Q: What does PET-OMAD-S (machine-learned potential) give for TlYSe2 in I4/mcm, #140?
A: The formation enthalpy is -1.15 eV per atom.

Task: estimate the DFT-r2SCAN result for IrAgCu2 in P4/mmm, #123.
Answer: formation enthalpy 0.17 eV per atom

Task: estimate the DFT-r2SCAN result for Nb4Ru2CN in P-3m1, #164.
Answer: formation enthalpy -0.52 eV per atom

Q: What does DFT-PBEsol give for PdCuSnSb in P3m1, #156?
A: The formation enthalpy is -0.28 eV per atom.